According to r2SCAN, purple plague in Fm-3m, No. 225 (fluorite lattice, pulled along [111], free to deform laterally and in shear) has a d(Au–Al) of the most stretched bond at tensile strain ε = 0% of 2.600 Å, a d(Au–Al) of the most stretched bond at tensile strain ε = 1% of 2.612 Å, a d(Au–Al) of the most stretched bond at tensile strain ε = 2.5% of 2.629 Å, a d(Au–Al) of the most stretched bond at tensile strain ε = 5% of 2.665 Å, a d(Au–Al) of the most stretched bond at tensile strain ε = 7.5% of 2.706 Å and a d(Au–Al) of the most stretched bond at tensile strain ε = 10% of 2.749 Å.